First-principles data

At the RPBE level, the (0001) MnNi2InN surface in P-3m1 shows an energy of oxygen adsorption with the revised Perdew–Burke–Ernzerhof (RPBE) functional of -0.02 eV, an energy of adsorption of CO (GGA-RPBE) of -1.62 eV and an O adsorption energy minus CO adsorption energy (RPBE) of 1.60 eV.
According to r2SCAN+rVV10, AgHfF7 in P2_1 has a formation energy from the elements of -2.7 eV/atom.
According to r2SCAN+rVV10, Na2ZnSi2P4 in P-4m2 has a magnetization M of 0.0 μB/atom.
At the DFT-PBEsol level, Ni4GaSi7 in P-43m shows a formation energy from the elements of -0.5 eV/atom.